Simulation summary

Q: What does r2SCAN give for a (113)-oriented surface of HfGe2 (hafnium germanide) (P4/nmm, No. 129)?
A: The work function is 4.58 eV.

Task: estimate the r2SCAN result for the (001) surface of La4GeS2 (Cmcm).
Answer: work function 2.65 eV

Task: estimate the r2SCAN result for the (111) surface of Ni2AlSi (P4/mmm) (no spin).
Answer: work function 4.89 eV

Task: estimate the r2SCAN result for a (113)-oriented surface of Y2Pd5Si2 (yttrium palladium silicide) (P4/mmm, No. 123).
Answer: work function 4.02 eV

Task: estimate the r2SCAN+rVV10 result for a (110)-oriented surface of CuMg2N2 (copper magnesium nitride) (I4/mmm, No. 139).
Answer: work function 4.63 eV

Task: estimate the r2SCAN result for the (010) surface of La2Ru3Ge5 (Ibam).
Answer: work function 3.78 eV

Task: estimate the r2SCAN result for a (105)-oriented surface of Ni-Pd-Pt compound Ni2Pd4Pt3 (I4/mmm, No. 139).
Answer: work function 4.98 eV

Q: What does rev-vdW-DF2 give for a (0001)-oriented surface of PtTe (platinum telluride) (R-3m, No. 166)?
A: The work function is 4.80 eV.

Q: What does r2SCAN give for B2 AlIr(221) surface (Pm-3m, No. 221)?
A: The work function is 4.83 eV.

Task: estimate the r2SCAN result for a (001)-oriented surface of Sc-Ni-Ga compound Sc3Ni2Ga9 (Immm, No. 71) (NM calculation).
Answer: work function 3.90 eV

Task: estimate the r2SCAN result for the (110) surface of Zr6GeSi (P-4).
Answer: work function 3.36 eV

Q: What does r2SCAN give for Mo2WC2O2(0001) surface (R-3m, No. 166)?
A: The work function is 7.54 eV.

Q: What does r2SCAN give for the (0001) surface of Ti4AlSnB3N (P-6m2)?
A: The work function is 4.81 eV.

Task: estimate the r2SCAN result for a (010)-oriented surface of Ru3Nb5O16 (ruthenium niobium oxide) (Cmm2, No. 35).
Answer: work function 5.42 eV

Q: What does r2SCAN give for a (102)-oriented surface of Ba5Ge3 (barium germanide) (P4/ncc, No. 130)?
A: The work function is 2.32 eV.

Q: What does r2SCAN give for a (111)-oriented surface of Ta-Ni-Be compound TaNi5Be2 (P4/mmm, No. 123) (NM calculation)?
A: The work function is 4.62 eV.